crystal, symmetry, case, theory, remark, result
monoclinic HfZrO4 (HZO), Pc, "C substituting for O paired with a H interstitial (C_O–H_i), polar orthorhombic phase, Hf and Zr in alternate (001) planes, charge -1, at a 4-fold site of O, C1 symmetry, local vibrational mode: the highest of 3, mainly a stretch of C-H", PBEsol at r2SCAN's lattice, -, harm. freq. 2801 cm⁻¹
the gas-phase dissociation CuCp(OH) → Cu(OH) + Cp, -, -, PBE0-D3(BJ)//ωB97X-D3(BJ), not checked against measurements; the double hybrid and the other functionals disagree, 0 K bond dissociation energy 2.19 eV